Computed values

With r²SCAN+rVV10, we obtain for a surface O atom (bonded to Si, and to Zr of the adsorbate; 0.4 Å below the adsorbate-free surface's top heavy atom) beside reacted Zr(NEtMe)4 (split into C9H24N3Zr (on O and Si) and C3H8N (on Si)) on dehydrated amorphous SiO2 with strained, exposed Si sites and 1.4 free OH/nm² (areal coverage of 0.69 per square nanometer) (remark: one small patch, and a learned potential made the glass; the surface is metastable, as it has a lower form; other products may be lower) a bond length O-Si of 1.60 Å and a bond length O-Zr (to the adsorbate) of 2.05 Å.